{"compound": "Cl2 F1 Lu1", "space_group": "#15", "method": "r²SCAN", "formation energy [eV per atom]": -3.14}